Calculated properties

a mean-field microkinetic model on rev-vdW-DF2 (worse than guessing on published processes) run on thermal ALD of TiSi2 on Si-terminated C54-TiSi2(111) from TiCpCl3, then SiH2I2, doses: 10 Pa for 2 s then 100 Pa for 10 s, with 5 s purges (remark: this model missed its lab check; the model has no sink for the precursor's carbon, so any that stays limits growth; saturation is unsure, as dense layers rebuild the surface; no growth of TiSi2, with solid C favoured; that may be false, as this functional puts deposition too far uphill) finished: net Si growth per cycle (300 °C) = 0.00 atoms/nm², net Ti growth per cycle (300 °C) = 0.00 atoms/nm²
a mean-field microkinetic model on rev-vdW-DF2 (worse than guessing on published processes) run on WSi₂ film grown by thermal ALD from sequential W(CH₃)₆ and SiH₄ exposures, in that order, on Si-terminated tetragonal-phase WSi₂(112), doses: 10 Pa for 2 s then 100 Pa for 10 s, with 5 s purges (remark: this model missed its lab check; growth from the precursor alone may be false; the model has no sink for the precursor's carbon, so any that stays limits growth; saturation is unsure, as dense layers rebuild the surface; self-limited growth, with solid C favoured) finished: net Si growth per cycle (400 °C) = 0.67 atoms/nm², net W growth per cycle (400 °C) = 0.34 atoms/nm²